* amorphous InGaZnO4 of low density (5.53 g/cm³), O atom (bonded to 1 In, 1 Ga and 2 Zn; 3.05 Å from the defect) at interstitial H (charge -1; as H on metal; nearest metals Zn at 1.7 Å, In at 1.9 Å, Zn at 2.9 Å, In at 2.9 Å and In at 3.4 Å): LAK on r2SCAN geometries (remark: such values missed their lab check; a learned potential made the glass; usually not the lowest form at this charge) quadrupole coupling C_Q of ¹⁷O -3.24 MHz